Simulation summary

| compound | symmetry | case | experiment | functional | result |
|---|---|---|---|---|---|
| monoclinic Nd(HF)(BF₄)₂F | No. 11 | neutral boron vacancy defect (Vac_B), B-rich growth conditions | - | r²SCAN | formation energy 13.67 eV |
| rhombohedral Pt₂Ti₉N₈ | No. 166 | - | - | r²SCAN | volume 10.5 Å³/atom |
| inverse Heusler Fe₂CoGa | - | - | - | r²SCAN | density 8.49 g/cm³; energy above competing phases 69 meV/atom; cohesive energy 4.34 eV/atom; states at Fermi level 0.69 per eV per atom |
| ZrMnZn4 | F-43m | (210) surface | - | r²SCAN | surface energy 1.40 J/m2 |
| monoclinic LiPtRhO₄ | No. 10 | - | - | r²SCAN | formation energy -1.03 eV/atom |
| rhombohedral Ba₂Pd₆Si | No. 166 | - | - | r²SCAN | volume 19.7 Å³/atom |
| ReB2-type manganese diboride | - | isolated Al solute atom | - | r²SCAN | heat of solution of Al on B's site 3.17 eV; heat of solution of Al on B's site at saturation 3.36 eV; change of volume by one atom of Al on B's site 10.0 Å³ |
| spinel cadmium indium selenide | - | - | CdIn2Se4 (tetragonal pseudocubic, P-42m): density = 5.54 g/cm³ | r2SCAN+rVV10 | density 5.92 g/cm³; energy above competing phases -21 meV/atom; cohesive energy 3.20 eV/atom |